First-principles data

CoLiAsO4 (C2) by r²SCAN+U → mass density 4.89 g/cc, energy relative to the most stable decomposition products 25 meV/atom
KPrSiS<sub>4</sub> (P2<sub>1</sub>) by HSE06 (remark: 4f levels left out) → theoretical smallest direct gap 3.67 eV